Computed values

BiRhLu(100) (F-43m) | r2SCAN+rVV10 | surface energy σ: 1.35 J/m^2
AlK₅O₄ (I222), site: K1 | r2SCAN+U ΔSCF estimate | estimated energy gap from the Eu²⁺ 5d level to the bottom of the conduction band: 0.34 eV